First-principles data

When CsInS₂ in I4/mcm is calculated with AM05, the mean electron effective mass is 0.31 m_e.